Simulation summary

Mg2CrAsSe [P4/nmm] | r2SCAN+rVV10 | calculated least direct gap: 0.11 eV
silver barium niobium oxide AgBa2NbO6 [I4/m] | HSE06 | calculated least direct gap: 0.79 eV
magnesium manganese telluride MgMn3Te4 [I-42m] | r2SCAN+rVV10 | calculated least direct gap: 1.56 eV
CsRbNa2O2 [P4/nmm] | HSE06 | calculated least direct gap: 3.49 eV
cesium palladium iodide Cs2PdI5 [P4/mmm] | HSE06 | calculated least direct gap: 0.66 eV
K2SnF6 (potassium hexafluorostannate) [P2_1/c] | HSE06 | calculated least direct gap: 7.94 eV
Cs2BeTeS [Ima2] | HSEsol | calculated least direct gap: 3.37 eV | density: 4.25 g/cm³ | energy above competing phases: 111 meV/atom
potassium thallium chloride K2TlCl3 [Cmmm] | HSE06 | calculated least direct gap: 4.98 eV